Simulation summary

1. Al2Sc2YN5 [R3m]: PBEsol unit-cell parameter a 3.114 angstrom, c-axis length 38.05 angstrom
2. NiCoFe2(001) surface [Cmcm], 6.1 Å film: r2SCAN theoretical E_g 0.0 eV
3. boron nitride [P-6m2], two-dimensional (2D) nanosheet, 1 layer: rVV10 ionization potential (IP) 5.8 eV
4. InZnScO4 [R3m]: MACE-MPA-0 (machine-learned potential) (remark: without LO-TO splitting) top zone-centre optical mode 561 cm-1